First-principles data

1. Ga3Sb3Te4Se2 in P-1: MACE-MPA-0 (machine-learned potential) (remark: without LO-TO splitting) top zone-centre optical mode 128 cm⁻¹
2. Hf1 Rh9 V2 in P-3m1, +1.6% biaxial strain in the (0001) plane, other dimensions held: r2SCAN (remark: without LO-TO splitting) top zone-centre optical mode 248 cm⁻¹
3. Ca3RhC4 in C2/m: r2SCAN (remark: without LO-TO splitting) top zone-centre optical mode 1708 cm⁻¹
4. Ir5 Ta3 in Amm2, at 6 GPa: r2SCAN (remark: without LO-TO splitting) top zone-centre optical mode 220 cm⁻¹
5. AlV3O6 in R3: MACE-MPA-0 (machine-learned potential) (remark: not the ground state; without LO-TO splitting) top zone-centre optical mode 684 cm⁻¹
6. O4 Te1 Zn1 in P2/c, at 8 GPa: PBEsol (remark: without LO-TO splitting) top zone-centre optical mode 792 cm⁻¹
7. Mg3 N6 W2 in I4/mmm: SevenNet-l3i5 (machine-learned potential) (remark: without LO-TO splitting) top zone-centre optical mode 1058 cm⁻¹
8. Pd1 Pt1 Si4 in P4/mmm, at 10 GPa: MACE-MPA-0 (machine-learned potential) (remark: doubtful: it relaxed to a cell whose proportions differ from the given one's by over 8%; without LO-TO splitting) top zone-centre optical mode 324 cm⁻¹
9. Ag2SiSeTe2 in Cmc21: PBEsol (remark: without LO-TO splitting) top zone-centre optical mode 368 cm⁻¹
10. C6 Si2 V1 W3 in P3m1: r2SCAN (remark: without LO-TO splitting) top zone-centre optical mode 771 cm⁻¹
11. Ca1 Cu1 Mg1 Si2 in I-4m2: PBEsol (remark: without LO-TO splitting) top zone-centre optical mode 443 cm⁻¹
12. Ga1 Ta1 W2 in P4/mmm: HSE06 (remark: without LO-TO splitting) top zone-centre optical mode 237 cm⁻¹
13. antiperovskite La3InO in Pm-3m: HSE06 (remark: without LO-TO splitting) top zone-centre optical mode 339 cm⁻¹
14. Li2HgGeS2Se2 in C2: PBEsol (remark: without LO-TO splitting) top zone-centre optical mode 398 cm⁻¹
15. Al3 Ga3 In1 P4 Sb3 in Cm, -1.5% biaxial strain in the (001) plane: r2SCAN (remark: without LO-TO splitting) top zone-centre optical mode 438 cm⁻¹
16. Cs1 Na2 Nb1 O4 in I-42m, on the lattice of Na2TlNbO4: r2SCAN (remark: without LO-TO splitting) top zone-centre optical mode 825 cm⁻¹